tetragonal Rb2CrH5 (No. 123) by r2SCAN meta-GGA (remark: not the ground state) -> a 6.287 Å, length of lattice vector c 3.662 Å